First-principles data

When BiInSnBr6 (P-31c) is calculated with r2SCAN+rVV10, the number of electrons in occupied 6s states per Bi atom is 2.0, the mean energy of the filled bismuth 6s states measured from the valence band edge is -10.86 eV, the number of electrons in occupied 6p states per Bi atom is 2.0, the number of electrons in occupied 5s states per In atom is 1.9, the mean energy of the filled indium 5s states measured from the valence band edge is -2.86 eV and the number of electrons in occupied 5p states per In atom is 0.8.
When ZrCoBi (F-43m) is calculated with DFT (r2SCAN), the bulk elastic modulus is 131 GPa.
When Sn2MnBaF8 (P-1) is calculated with r2SCAN+U+rVV10, the enthalpy of formation is -2.95 eV/atom.
We ran DFT (r2SCAN) on Ru2ScSiC (Cmcm) and found that its real part of the dielectric constant at a wavelength of 633 nm is 3.0 and its ε″(633 nm) is 22.
We ran r2SCAN+rVV10 on Bi2Ag3Fr3 (R-3m) and found that its electron DOS effective mass is 0.21 mₑ, its effective density of states at the conduction band edge at 300 K is 2.5e+18 per cm³, its energy distance from the lowest conduction band to the next is 0.53 eV, its effective mass (holes) is 0.72 mₑ, its hole density-of-states effective mass is 2.7 mₑ and its 300 K effective density of valence-band states N_V is 1.1e+20 per cm³.
When NbHfSc2O (P4/mmm) is calculated with DFT (r2SCAN), the spectral width of the indefinite-permittivity range is 0.00 eV and the average interband dielectric loss factor ε″ over the 800–2500 nm band is 35.
When Bi3AsO7 (P-1) is calculated with DFT (r2SCAN), the electron DOS effective mass is 1.3 mₑ, the effective density of states at the conduction band edge at 300 K is 3.7e+19 per cm³, the energy distance from the lowest conduction band to the next is 0.31 eV, the effective mass (holes) is 3.0 mₑ, the hole density-of-states effective mass is 3.9 mₑ and the 300 K effective density of valence-band states N_V is 1.9e+20 per cm³.
We ran r2SCAN+rVV10 on Cs2H4TeO6 (C2/c) and found that its in-plane electron effective mass is 0.61 mₑ, its electron DOS effective mass is 0.54 mₑ, its effective density of states at the conduction band edge at 300 K is 1e+19 per cm³, its energy distance from the lowest conduction band to the next is 1.37 eV, its effective mass (holes) is 45 mₑ and its in-plane effective mass of holes is 42 mₑ.
We ran DFT (r2SCAN) on Ru3FeV2 (P4/mmm) and found that its plasma energy is 3.77 eV, its root mean square (RMS) electron velocity on the Fermi surface is 3.07 ×10⁵ m/s, its ρ·λ is 11.9 ×10⁻¹⁶ Ω m², its ω_p,min is 2.95 eV, its max. plasma freq. is 4.12 eV and its product of resistivity and electron mean free path along the most favourable axis is 10.1 ×10⁻¹⁶ Ω m².
When PtCuCl5 (C2/c) is calculated with r2SCAN+U+rVV10, the Cu 3d partial density of states at the Fermi level per eV per Cu atom is 0.44, the Pt 5d partial density of states at the Fermi level per eV per Pt atom is 0.30 and the Cl 3p partial density of states at the Fermi level per eV per Cl atom is 0.17.
When V4FeNiO12 (C2) is calculated with r2SCAN+U, the electron DOS effective mass is 8.0 mₑ, the effective density of states at the conduction band edge at 300 K is 5.6e+20 per cm³, the gap to the next-higher conduction band in the same spin channel is 0.00 eV, the ΔE from CBM to opposite-spin CBM is 0.03 eV, the effective mass (holes) is 18 mₑ and the hole density-of-states effective mass is 8.8 mₑ.
We ran DFT (r2SCAN) on Ag2TeO4 (Fddd) and found that its mean Bader atomic volume of silver is 18.7 Å³, its mean Bader atomic volume of tellurium is 12.8 Å³ and its mean Bader atomic volume of oxygen is 14.4 Å³.
We ran DFT (r2SCAN) on Y6Co2Au (Immm) and found that its shortest Co–Co distance is 2.17 Å, its NN Y–Co separation is 2.78 Å and its NN Y–Au separation is 3.03 Å.
We ran DFT (r2SCAN) on ordered AgGa0.5Al0.5 (C2/c) and found that its single-crystal elastic constant C44 is 40.5 GPa, its single-crystal elastic constant C55 is 28.7 GPa, its single-crystal elastic constant C66 is 34.9 GPa, its single-crystal elastic constant C15 is -0.2 GPa, its single-crystal elastic constant C25 is 0.0 GPa and its single-crystal elastic constant C35 is 0.6 GPa.
When defect pyrochlore TcPbO3 is calculated with DFT (r2SCAN), the reflectance at a wavelength of 450 nm is 27 %, the reflectance at a wavelength of 550 nm is 19 %, the reflectance at a wavelength of 633 nm is 21 % and the reflectance at a wavelength of 650 nm is 22 %.
We ran DFT (r2SCAN) on Zn4RhSr (Pmma) and found that its DOS(E_F) is 0.37 per eV per atom.